Simulation summary

Within a dielectric-dependent hybrid + spin-orbit coupling, the interface of PbTiO$_3$ with NaSbO$_3$ (substrate: La$_{0.5}$Y$_{0.5}$GaO$_3$(001)) (remark: this method failed a lab check: barrier for electrons) is found to have a conduction-band offset (second layer minus the first layer) of -0.779 eV. AlAs0.0625P0.9375/Zn0.4375Mg0.5625S on AlAs0.0625P0.9375(110) was studied in HSE06 + spin-orbit coupling, where its valence-band offset (first layer minus the second layer) equals 1.28 eV, its calculated bandgap of the first layer equals 2.21 eV and its calculated bandgap of the second layer equals 3.94 eV. a film of CsCl(110) [Pm$\bar{3}$m] on Sr$_2$PdO$_3$(001) [Immm] was studied in r²SCAN+rVV10 with HSE06 band edges, where its valence-band offset (film minus the substrate) equals -2.57 eV and its conduction-band offset (film minus the substrate) equals 1.99 eV. LaSc26Bi13 (space group P4mm) was studied in r²SCAN+rVV10, where its V/N equals 25 Å³/atom. a film of Pd(111) [Fm$\bar{3}$m] on BeO(0001)A [P6$_3$mc] was studied in r²SCAN+rVV10, where its smallest cross-interface atomic separation equals 2.52 Å and its interface dipole barrier equals 1.17 eV. Within r²SCAN+rVV10, a film of Pd$_3$B(001) [Pnma] on CaS(100) [Fm$\bar{3}$m] (remark: this method failed a lab check: work of separation) is found to have an interfacial work of separation of 1.17 J m-2. Within r2SCAN meta-GGA, Rh deposited on Ga$_2$AsSb(110) is found to have an interfacial energy σ of -0.111 J m-2. Cmce Ba2PdF6(100) on P4mm BaTiO3(100) was studied in r²SCAN+rVV10 with HSE06 band edges, where its valence-band offset (film minus the substrate) equals 0.267 eV and its conduction-band offset (film minus the substrate) equals 1.01 eV. Al$_2$ZnHf$_6$ (space group I4/mmm, #139) was studied in r2SCAN meta-GGA, where its elastic shear modulus equals 55 GPa and its E equals 143 GPa. a film of Co$_2$FeAl(100) [Fm$\bar{3}$m] on LiBr(100) [Fm$\bar{3}$m] was studied in r²SCAN+rVV10 (remark: this method failed a lab check: work of separation), where its interfacial work of separation equals 0.526 J m-2. Hf(0001)/polar orthorhombic hafnia-type HfO$_2$(210) was studied in r²SCAN+rVV10 with HSE06 band edges, where its barrier height Φ$_{Bn}$ equals 1.62 eV. Experimentally, Hf on HfO2 has a Schottky barrier for electrons of 2.15 eV (passive film grown on the metal, in electrolyte, internal photoemission). a film of LiI(100) [Fm$\bar{3}$m] on AlInAs$_2$(001) [P$\bar{4}$m2] [zincblende (100)] was studied in r²SCAN+rVV10 with HSE06 band edges, where its valence-band offset (film minus the substrate) equals -1.36 eV and its conduction-band offset (film minus the substrate) equals 2.20 eV. Within r²SCAN+rVV10, P-62m CaAgP(10-10) on F-43m CdS(111)A is found to have an interfacial work of separation of 1.31 J m-2, a smallest cross-interface atomic separation of 2.68 Å and an interface dipole barrier of -1.36 eV. P6/mmm TaB2(10-12) on Fm-3m CaS(100) was studied in r²SCAN+rVV10 with HSE06 band edges (remark: this method failed a lab check: a barrier's change between two metals on one substrate), where its barrier height Φ$_{Bn}$ equals 0.613 eV and its barrier height Φ$_{Bp}$ equals 2.78 eV. Within HSE06 + spin-orbit coupling, the interface of In$_{0.5625}$Al$_{0.0625}$Ga$_{0.375}$As with InAlP (In content 56.25%) (substrate: In$_{0.3125}$Ga$_{0.6875}$As(001)) is found to have a conduction-band offset (second layer minus the first layer) of 0.610 eV, a valence-band offset (first layer minus the second layer) of 0.688 eV, a calculated bandgap of the first layer of 0.729 eV and a calculated bandgap of the second layer of 2.03 eV. Within r2SCAN meta-GGA, AlZr$_3$O (space group Pm$\bar{3}$m, #221) (remark: the magnetic order is undecided) is found to have a site magnetic moment (max.) of 0.09 Bohr magnetons, a magnetisation μ$_{0M}$ of 0.10 T, a spin polarization ratio at the Fermi energy (absolute value) of 5 % and a magnetic energy difference ΔE = E$_{other}$ − E$_{FM}$ (lowest-energy other order) of 1 meV per magnetic atom. Zr$_3$Te (space group I$\bar{4}$, #82) was studied in r2SCAN meta-GGA, where its elastic shear modulus equals 43 GPa and its E equals 114 GPa. SiH on ZrS2 was studied in r²SCAN+rVV10 (remark: unreliable, as it has next to no gap), where its interlayer binding energy equals 8.67 meV/Å^2, its d$_{int}$ equals 2.65 Å and its interfacial dipole step ΔV equals -0.0386 eV. Pm-3m RuAl(111) on I4/mmm Pa(110) was studied in r²SCAN+rVV10, where its interfacial work of separation equals 5.33 J m-2, its smallest cross-interface atomic separation equals 2.45 Å and its work function of the film minus that of the substrate equals 0.854 eV. a film of MgCl$_2$(0001) [P$\bar{3}$m1] on KCl(100) [Fm$\bar{3}$m] was studied in r²SCAN+rVV10, where its interfacial work of separation equals 0.166 J m-2, its smallest cross-interface atomic separation equals 3.54 Å and its interface dipole barrier equals -0.0461 eV. Within GGA-PBEsol, GaTi$_2$N (space group P6$_3$/mmc, #194) (partner: Zn(0001)) is found to have an interfacial work of adhesion W$_a$ to (0001)-oriented zinc, computed with the PBEsol functional of 3.01 J m-2 and a PBEsol wetting ratio with Zn(0001) of 3.11. a film of Lu$_2$SiO$_5$(20$\bar{1}$) [C2/c] on CuGaS$_2$(110) [I$\bar{4}$2d] was studied in r²SCAN+rVV10, where its interfacial work of separation equals 0.874 J m-2, its smallest cross-interface atomic separation equals 1.84 Å and its interface dipole barrier equals -1.27 eV. a film of LiCl(100) [Fm$\bar{3}$m] on CsF(110) [Fm$\bar{3}$m], fit 2 was studied in r²SCAN+rVV10, where its interfacial work of separation equals 0.316 J m-2, its smallest cross-interface atomic separation equals 1.75 Å and its interface dipole barrier equals 0.857 eV. a film of Pt(111) [Fm$\bar{3}$m] on InSe(0001) [P$\bar{6}$m2] was studied in r²SCAN+rVV10 (remark: this method failed a lab check: work of separation), where its interfacial work of separation equals 0.863 J m-2. F-43m GaSb(110) on Fm-3m RbH(110), fit 3 was studied in r²SCAN+rVV10 with HSE06 band edges, where its valence-band offset (film minus the substrate) equals 3.22 eV and its conduction-band offset (film minus the substrate) equals -0.0714 eV. the interface of GaSb with InGaAs (In content 87.5%) (substrate: In$_{0.625}$Al$_{0.375}$As(110)) was studied in HSE06 + spin-orbit coupling, where its conduction-band offset (second layer minus the first layer) equals -0.802 eV, its valence-band offset (first layer minus the second layer) equals 0.716 eV, its calculated bandgap of the first layer equals 0.485 eV and its calculated bandgap of the second layer equals 0.399 eV. a film of In(101) [I4/mmm] on CaI$_2$(0001) [P$\bar{3}$m1] was studied in r²SCAN+rVV10, where its smallest cross-interface atomic separation equals 3.78 Å and its interface dipole barrier equals 0.276 eV. Within r2SCAN meta-GGA, Mg$_{11}$Cu$_2$S$_{12}$ (space group R$\bar{3}$m, #166) is found to have an E$_f$ of -1.5 eV atom⁻¹. a film of SrS(100) [Fm$\bar{3}$m] on SiO$_2$(001) [P4$_1$2$_1$2] was studied in r²SCAN+rVV10 with HSE06 band edges, where its valence-band offset (film minus the substrate) equals 2.72 eV and its conduction-band offset (film minus the substrate) equals -1.42 eV. Within r2SCAN meta-GGA, NiMg$_2$O$_4$ (space group Cmmm, #65) is found to have a density of 4.09 g/cm^3 and a crystal binding energy relative to isolated atoms of 4.93 eV atom⁻¹. Ia-3 In2O3(110) on Fm-3m ZrO2(110) was studied in r²SCAN+rVV10, where its interfacial work of separation equals 2.92 J m-2, its smallest cross-interface atomic separation equals 2.09 Å and its interface dipole barrier equals 0.271 eV. a film of SrCl$_2$(111) [Fm$\bar{3}$m] on Sb$_2$Te$_3$(0001) [R$\bar{3}$m] was studied in r²SCAN+rVV10, where its interfacial work of separation equals 0.174 J m-2, its smallest cross-interface atomic separation equals 3.56 Å and its interface dipole barrier equals 0.0859 eV.